Simulation summary

Crystal & Symmetry & System & Method & Remark & Arrhenius activation energy of the basal-plane mass-transport diffusion coefficient of complete formula units (not a tracer coefficient) at 300 °C [eV] & log10[D$_{f}$.u. (cm² s⁻¹)] for net mass transport, not tracer diffusion, at 100 °C, ⊥ c & log10[D$_{f}$.u. (cm² s⁻¹)] for net mass transport, not tracer diffusion, at 300 °C, ⊥ c & log10[D$_{f}$.u. (cm² s⁻¹)] for net mass transport, not tracer diffusion, at 400 °C, ⊥ c & D$_{0}$ for net transport of whole formula units (not tracer), ⟂ c [cm²/s] & Diffusional activation volume, net transport of stoichiometric formula units rather than tracer, in-plane (basal) [atomic volumes] \\
\hline
HfAl$_{3}$ & I4/mmm, No. 139 & stoichiometric, D0_22 structure & r2SCAN + transition-state theory with r2SCAN vibrations & this method missed its lab check on diffusion in compounds; a lower path may exist & 3.33 & -47.4 & -31.7 & -27.3 & 0.004 & 0.39 \\